a free-standing (011) film of 8 cation layers cut from monoclinic (P21/c) ZrO2, with 3 × (O replaced by 2 F) on each face per 38 Å² cell by r²SCAN+rVV10 (remark: not checked against measurements) → mean cation Bader charge in cation layer 1 (counted from the surface, mean of both faces) 2.75 e, mean cation Bader charge in cation layer 2 (counted from the surface, mean of both faces) 2.71 e, mean cation Bader charge in cation layer 3 (counted from the surface, mean of both faces) 2.68 e, mean cation Bader charge in cation layer 4 (counted from the surface, mean of both faces) 2.67 e